LAK on r2SCAN geometries run on amorphous mixed oxide of indium, gallium and zinc in the atomic proportions 4:2:3, In atom (neighbours O at 2.05, 2.11, 2.11, 2.19 and 2.55 Å; nearest metal Zn at 3.05 Å; 4.22 Å from the defect) at an O vacancy (charge +1; the missing O was bonded to 1 In, 1 Ga and 1 Zn; nearest metals Ga at 1.7 Å, Zn at 1.9 Å, In at 2.1 Å, In at 3.2 Å and Ga at 3.3 Å) (remark: not checked against measurements; a learned potential made the glass; the isotropic part lacks core polarization; this form is never the stable one in HSE06) finished: isotropic hyperfine parameter a for In-115 = 34.0 MHz, principal ¹¹⁵In hyperfine coupling constant of least magnitude = 32.3 MHz, principal value of A(¹¹⁵In) with the second-largest magnitude = 33.2 MHz, ¹¹⁵In HFCC (largest-magnitude principal component) = 36.6 MHz